{"formula": "Si(100)(2×1) with two Cl atoms per dimer (one on each Si)", "case": "etch step (*Si)2(*SiCl)SiCl + HCl(g) → (*Si)2SiCl2 + *SiHCl (HCl breaking the Si-Si dimer bond; biaxially strained by +2%), 1.23 nm² cell", "xc": "r²SCAN+rVV10", "bond length d_Si–Cl in the product for the bond formed in the reaction [Å]": 2.06, "bond length d_Si–H in the product for the bond formed in the reaction [Å]": 1.50}
{"formula": "α-cristobalite SiO2(101) with 4.9 Si-H per nm²", "case": "reaction Si-H* + HfCl4 → Si-Cl* + HfHCl3, 1.63 nm² cell", "xc": "r²SCAN+rVV10", "r(Si–Cl) for the bond formed, product structure [Å]": 2.03}